Computed values

- amorphous SiO₂ slab bearing 4.1 OH per square nanometer of surface, band of the Si-O stretch of OH bonded to Si (the lower in wavenumber of 2 such; one mode per cell) at the reacting site after the step O-H* + Hf(NEtMe)4 → O-Hf(NEtMe)3* + HNEtMe, in-plane cell area of 1.5 nm²: r2SCAN+rVV10 (remark: not checked against measurements; one small patch, and a learned potential made the glass; the product may have lower forms) IR intensity per cell with the field normal to the surface 4.7 km/mol
- hydroxylated α-Al2O3(0001), with 15.3 bridging OH per nm², band of the antisymmetric C-H stretch of CH3 bonded to Al (4 modes per cell) at the reacting site after the step O-SiMe3* + AlMe3 → O-AlMe2* + SiMe4 (earlier: SiMe3(NMe2) binds at O-H and loses NMe2 as HNMe2), 1.4 nm² cell: GGA-PBEsol (remark: not checked against measurements; the product may have lower forms; rough, from few k-points) in-plane IR intensity per cell (x + y) 44 km/mol
- hydroxylated monoclinic HfO₂(1̄11) slab carrying 2.3 bridging and 2.3 terminal OH groups per square nanometer, band of the torsion of OH bonded to Hf (mixed with the motion of the slab's own bonds; one mode per cell) at the reacting site before the step O-H* + TiCl4 → O-TiCl3* + HCl, in-plane cell area of 1.3 nm²: GGA-PBEsol (remark: not checked against measurements; less sure, as it couples to atoms that were held; rough, from few k-points) in-plane IR intensity per cell (x + y) 200 km/mol
- otherwise H-terminated Si(110), band of the bend of SiH bonded to three Si (8 modes per cell) beside the reacting site before the step GaCl3(g) → GaCl2* + Cl* (at two bonded surface atoms (bare Si and bare Si)), in-plane cell area of 1.3 nm²: r2SCAN+rVV10 (remark: not checked against measurements) IR intensity per cell with the field normal to the surface 4.6 km/mol
- bare Ru(0001), band of the C-H stretch of CH bonded to two C and Ru (the lower in wavenumber of 2 such; 4 modes per cell) at the reacting site after the step RuCp2 → Ru(C5H5)* + C5H5*, 1.0 nm² cell: rev-vdW-DF2 (remark: not checked against measurements; the product may have lower forms) IR intensity per cell with the field normal to the surface 1.1 km/mol
- amorphous InGaZnO₄ slab bearing 6.9 OH per square nanometer of surface, band of the C-H stretch of CH bonded to two C and O (one mode per cell) at the reacting site after the step O-AlMe(OiPr)* + H2O → O-Al(OH)(OiPr)* + CH4 (earlier: AlMe2(OiPr) monomer binds at O-H and loses Me as CH4), in-plane cell area of 1.2 nm²: GGA-PBEsol (remark: not checked against measurements; one small patch, and a learned potential made the glass; the product may have lower forms; rough, from few k-points) in-plane IR intensity per cell (x + y) 2.0 km/mol
- clean Ir(111), band of the Ti-N stretch of N bonded to two C and Ti (one mode per cell) at the reacting site after the step Ti(NMe2)4 → Ti(NMe2)3* + NMe2*, in-plane cell area of 1.0 nm²: r2SCAN+rVV10 (remark: not checked against measurements; the product may have lower forms) IR intensity per cell with the field normal to the surface 13 km/mol
- (0001) surface of β-Si₃N₄ bearing 6.0 NH₂ and 6.0 NH per square nanometer, band of the antisymmetric Si-N stretch of NH bonded to two Si (one mode per cell) at the reacting site before the step N-H* + HfCl4 → N-HfCl3* + HCl, in-plane cell area of 1.5 nm²: GGA-PBEsol (remark: not checked against measurements; less sure, as it couples to atoms that were held) IR intensity per cell with the field normal to the surface 1.9 km/mol
- AlN(101̄0) with all Al on-top sites singly occupied by OH and all N on-top sites by H, band of the Al-O stretch of OH bonded to Al (2 modes per cell) at the reacting site after the step O-H* + MoO2Cl2 → O-MoO2Cl* + HCl, in-plane cell area of 0.9 nm²: rev-vdW-DF2 (remark: not checked against measurements; the product may have lower forms) IR intensity per cell with the field normal to the surface 52 km/mol
- clean monoclinic ZrO₂(1̄11) surface, band of the C-H stretch of CH3 bonded to N (the higher in wavenumber of 2 such; one mode per cell) at the reacting site after the step SiMe3(NMe2) → SiMe3* + NMe2*, in-plane cell area of 1.3 nm²: GGA-PBEsol (remark: not checked against measurements; the product may have lower forms) IR intensity per cell with the field normal to the surface 9.5 km/mol
- bare Ge(100), with buckled dimers (p(2×2)), band of the rock of CH3 bonded to N (mixed with the rock of CH3 bonded to C; the lower in wavenumber of 2 such; 4 modes per cell) at the reacting site after the step Hf(NEtMe)4 → Hf(NEtMe)3* + NEtMe*, 1.3 nm² cell: r2SCAN+rVV10 (remark: not checked against measurements; the product may have lower forms) IR intensity per cell with the field normal to the surface 1.1 km/mol
- hydroxylated (0001) face of La₂O₃ in the hexagonal phase with an areal density of 10.0 OH per nm², band of the bend of OH bonded to Hf and two La (the 4th highest in wavenumber of 4 such; one mode per cell) at the reacting site before the step O-HfCl3* + H2O → O-HfCl2(OH)* + HCl (earlier: HfCl4 binds at O-H and loses Cl as HCl), in-plane cell area of 1.2 nm²: GGA-PBEsol (remark: not checked against measurements; one of several forms of this termination; less sure, as it couples to atoms that were held) IR intensity per cell with the field normal to the surface 6.3 km/mol